DFT results

When In5AsP4 (I-4) is calculated with r²SCAN+rVV10, the incompressibility is 68 GPa.
We ran DFT-r2SCAN on the (101) surface of HfCoGe (Pnma) and found that its WF is 3.74 eV.